At the rev-vdW-DF2 level, the cyclo[CH(SiH$_{3}$)CHCHCHCH](ad) → C5H5(ad) + SiH$_{3}$(ad) reaction on the Si termination of TiSi(210) (unit cell with b < c < a) (remark: this method missed its lab check) shows an E$_{a}$ from the adsorbed reactant of 0.43 eV and an apparent activation barrier, referenced to the gas-phase reactant of -1.28 eV.